DFT results

At the HSE06 on r2SCAN geometries level, GaN (hexagonal, P63mc) with 6.25% Mg occupancy on the Ga site (2.7×10²¹ cm⁻³) (periodic array of neutral dopants, at the undoped r2SCAN lattice, no spin-orbit coupling) (remark: not checked against measurements) shows a distance of the Fermi level below the top of the valence band when as many holes are added to the undoped host's rigid bands of 0.280 eV and a N(E<sub>F</sub>) of the undoped host with rigid bands at the same hole concentration of 1.5e+22 per eV per cm³.
According to TASK on r2SCAN geometries, 3C-SiC (F-43m) with Ga on 3.7% of the Si sites (1.8×10²¹ cm⁻³) (periodic array of neutral dopants, at the undoped r2SCAN lattice, no spin-orbit coupling) (remark: not checked against measurements) has a distance of E<sub>F</sub> below the VB edge (undoped host, equal number of holes, jellium countercharge) of 0.187 eV.